{"formula": "tetragonal Ge2 Hf2 Ni1 Pt1", "sg": "P-4m2, no. 115", "xc": "DFT-PBEsol", "bulk modulus [GPa]": 159}
{"formula": "monoclinic Al3 Ca3 Co2 Cu1 Sr3", "sg": "Cm, no. 8", "xc": "DFT-PBEsol", "bulk modulus [GPa]": 27}
{"formula": "rhombohedral Ir1 V3 Zr2", "sg": "R-3m, no. 166", "xc": "SevenNet-l3i5 (machine-learned potential)", "bulk modulus [GPa]": 184}
{"formula": "Zn2SnSiAs4", "sg": "I-42m", "xc": "DFT (LDA)", "bulk modulus [GPa]": 72}
{"formula": "orthorhombic ordered KNa0.5Li0.5Te0.75Se0.25", "sg": "Fmm2, no. 42", "xc": "DFT-PBEsol", "bulk modulus [GPa]": 20}
{"formula": "tetragonal ordered LiIn0.5Al0.5Se2", "sg": "I-42m, no. 121", "xc": "PET-MAD-S 1.6 (machine-learned potential)", "bulk modulus [GPa]": 38}
{"formula": "monoclinic Al2 Cu2 O3 S1", "sg": "Cm, no. 8", "xc": "DFT-PBEsol", "bulk modulus [GPa]": 142}
{"formula": "rhombohedral Al1 B6 Ga2", "sg": "R-3m, no. 166", "xc": "DFT-PBEsol", "bulk modulus [GPa]": 173}